SiHCl3 on clean Cu(100), molecular adsorbate, areal density 0.99 nm⁻² by r2SCAN+rVV10 (remark: this method missed its lab check; at best metastable, as a reacted form is lower in r2SCAN+rVV10) -> E_ads (negative for stable adsorption) -0.60 eV
clean Mo(110) surface, band of the antisymmetric deformation of CH3 bonded to Si (2 modes per cell) at the reacting site before the step Cl* + SiMe3* → SiMe3Cl (earlier: SiMe3Cl dissociates at its bond to Cl), 1.1 nm² surface cell by PBEsol (remark: not checked against measurements) -> IIR per cell (E ⊥ surface) 0.7 km/mol